Calculated properties

| Crystal | Symmetry | Functional | Energy of formation [eV/atom] |
|---|---|---|---|
| CsPt2Ge | P63/mmc, #194 | r2SCAN | -0.34 |